| formula | space group | system | method | remark | residual resistivity per atomic percent in the dilute limit [μΩ cm per at.%] |
|---|---|---|---|---|---|
| NiSi2 (nickel disilicide) | Fm-3m | C at a vacancy of Ni near Ni on Si's site | LAK + defect scattering theory | not checked against measurements; the real crystal may never be dilute in its defects; may depend on the cell's size | 46.1 |